{"formula": "NbS₆Sn₂", "sg": "R-3", "xc": "r2SCAN+rVV10", "density of states within about 0.2 eV of the Fermi level [states/eV per atom]": 0.252}
{"formula": "Hf₃Te₂", "sg": "I4/mmm", "case": "+2.4% equibiaxial strain in (001)", "xc": "rVV10", "density of states within about 0.2 eV of the Fermi level [states/eV per atom]": 0.628, "energy relative to the unstrained cell [meV/atom]": 16.24, "mean in-plane stress, positive in tension [GPa]": 4.188}
{"formula": "CaFeS₆Sc₂", "sg": "R-3", "xc": "SCAN", "density of states within about 0.2 eV of the Fermi level [states/eV per atom]": 0.514, "spin polarisation near the Fermi level [%]": -97.85, "largest spin moment on one atom [μB]": 1.685}
{"formula": "Co₂Fe₅Pd", "sg": "I-4m2", "xc": "DFT-r2SCAN", "remark": "doubtful: the cells may differ in a second way, such as a distortion that only some of them made, so their differences needn't come from the stated change", "density of states within about 0.2 eV of the Fermi level [states/eV per atom]": 0.677, "spin polarisation near the Fermi level [%]": -64.47, "largest spin moment on one atom [μB]": 2.945}
{"formula": "Ag₃IrPt₆", "sg": "P3m1", "xc": "HSE12", "remark": "doubtful", "density of states within about 0.2 eV of the Fermi level [states/eV per atom]": 0.567}
{"formula": "Co₆IrPt", "sg": "P-6m2", "xc": "PBEsol+SOC", "density of states within about 0.2 eV of the Fermi level [states/eV per atom]": 1.049, "largest spin moment on one atom [μB]": 1.608, "largest orbital moment on one atom, in size [μB]": 0.082}
{"formula": "Mg₃Ni₃P₄", "sg": "P-43m", "xc": "r2SCAN+rVV10", "density of states within about 0.2 eV of the Fermi level [states/eV per atom]": 0.414}
{"formula": "As₂NbSn₂Ti", "sg": "P4mm", "case": "+4.5% equibiaxial strain in (001)", "xc": "AM05", "density of states within about 0.2 eV of the Fermi level [states/eV per atom]": 0.481}
{"formula": "AlIn₂Sb₄Y", "sg": "I4/mmm", "xc": "DFT-PBEsol", "density of states within about 0.2 eV of the Fermi level [states/eV per atom]": 0.521}
{"formula": "As₂CdSn", "sg": "Cm", "xc": "PBEsol+D3(BJ)", "density of states within about 0.2 eV of the Fermi level [states/eV per atom]": 0.194, "mean Fermi velocity [10⁵ m/s]": 3.640}
{"formula": "La2Fe2O3S2", "sg": "I4/mmm", "case": "+2.4% uniaxial strain along [110], other dimensions held", "xc": "DFT-r2SCAN", "remark": "doubtful: the average over energy may be far from the value at the Fermi level itself, and can even change the other way", "density of states within about 0.2 eV of the Fermi level [states/eV per atom]": 0.269}
{"formula": "HfZrVSe6", "sg": "R3", "case": "on the lattice of HfZrVS6", "xc": "rVV10", "density of states within about 0.2 eV of the Fermi level [states/eV per atom]": 0.475, "spin polarisation near the Fermi level [%]": 76.06, "largest spin moment on one atom [μB]": 1.202}
{"formula": "ScHfAu4Si2", "sg": "Amm2", "case": "on the lattice of ScHfPt4Si2", "xc": "r2SCAN+rVV10", "density of states within about 0.2 eV of the Fermi level [states/eV per atom]": 0.263}
{"formula": "Pd₂SbY", "sg": "Fm-3m", "xc": "sX-LDA", "density of states within about 0.2 eV of the Fermi level [states/eV per atom]": 0.178, "mean Fermi velocity [10⁵ m/s]": 6.828}
{"formula": "V4C3O", "sg": "R-3m", "xc": "DFT-PBEsol", "density of states within about 0.2 eV of the Fermi level [states/eV per atom]": 0.502}
{"formula": "NiAl3", "sg": "Pmmm", "case": "+1.6% biaxial strain in the (001) plane, other dimensions held", "xc": "vdW-DF", "density of states within about 0.2 eV of the Fermi level [states/eV per atom]": 0.449, "mean Fermi velocity [10⁵ m/s]": 7.331}
{"formula": "Al₃Cr₄", "sg": "I4/mmm", "case": "+1.6% equibiaxial strain in (001)", "xc": "TASK", "density of states within about 0.2 eV of the Fermi level [states/eV per atom]": 1.097, "spin polarisation near the Fermi level [%]": 49.63, "largest spin moment on one atom [μB]": 2.661}
{"formula": "Ga₄Nb₃Ti", "sg": "Pmm2", "xc": "BEEF-vdW", "density of states within about 0.2 eV of the Fermi level [states/eV per atom]": 0.416}
{"formula": "AgAl4", "sg": "R-3m", "xc": "DFT-HSE06", "density of states within about 0.2 eV of the Fermi level [states/eV per atom]": 0.252}
{"formula": "Co2ZrSi2", "sg": "I4/mmm", "case": "-2% uniaxial strain along [100]", "xc": "DFT-PBEsol", "density of states within about 0.2 eV of the Fermi level [states/eV per atom]": 0.488, "energy relative to the unstrained cell [meV/atom]": 4.161, "uniaxial stress, positive in tension [GPa]": -5.157}
{"formula": "GaPdZr", "sg": "P6₃/mmc", "xc": "optB88-vdW", "density of states within about 0.2 eV of the Fermi level [states/eV per atom]": 0.534}
{"formula": "Se₂Zr", "sg": "R3m", "case": "with the lattice vectors of MoSe₂", "xc": "r2SCAN+D3(BJ)", "density of states within about 0.2 eV of the Fermi level [states/eV per atom]": 0.276, "mean Fermi velocity [10⁵ m/s]": 2.667}
{"formula": "AgO₆Sr₂W", "sg": "C2/m", "case": "uniaxial strain ∥ [001]: +1.2%", "xc": "TM", "density of states within about 0.2 eV of the Fermi level [states/eV per atom]": 0.302}
{"formula": "CrRu₄", "sg": "I4/m", "xc": "DFT (LDA)", "density of states within about 0.2 eV of the Fermi level [states/eV per atom]": 1.230}
{"formula": "NiAgCu6", "sg": "P2/m", "xc": "HSEsol+SOC", "density of states within about 0.2 eV of the Fermi level [states/eV per atom]": 0.237}
{"formula": "As₃Ga₄N", "sg": "Cm", "xc": "DFT (LDA)", "density of states within about 0.2 eV of the Fermi level [states/eV per atom]": 0.052}
{"formula": "Cu₄Pd₅", "sg": "I4/mmm", "case": "-1% equibiaxial strain in (100)", "xc": "DFT-PBEsol", "density of states within about 0.2 eV of the Fermi level [states/eV per atom]": 0.790, "energy relative to the unstrained cell [meV/atom]": 2.294, "mean in-plane stress, positive in tension [GPa]": -2.793}
{"formula": "NbNi₂V₃", "sg": "P4/mmm", "xc": "SCAN+rVV10", "density of states within about 0.2 eV of the Fermi level [states/eV per atom]": 1.363}
{"formula": "YScTe", "sg": "P4/nmm", "xc": "DFT-PBEsol", "density of states within about 0.2 eV of the Fermi level [states/eV per atom]": 0.915, "shear modulus (Hill average) [GPa]": 37.06, "Young's modulus (Hill average) [GPa]": 95.50, "elastic constant C11 [GPa]": 103.5, "elastic constant C12 [GPa]": 68.70, "elastic constant C13 [GPa]": 51.54}
{"formula": "AlB₃N₃Sb", "sg": "Pm", "xc": "DFT-PBEsol", "density of states within about 0.2 eV of the Fermi level [states/eV per atom]": 0.146}
{"formula": "VCrGaC", "sg": "P-3m1", "xc": "OFR2", "density of states within about 0.2 eV of the Fermi level [states/eV per atom]": 0.561}
{"formula": "NiRhPdGa", "sg": "F-43m", "xc": "WC", "density of states within about 0.2 eV of the Fermi level [states/eV per atom]": 1.145, "mean Fermi velocity [10⁵ m/s]": 1.722, "spin polarisation near the Fermi level [%]": -58.80, "largest spin moment on one atom [μB]": 0.525}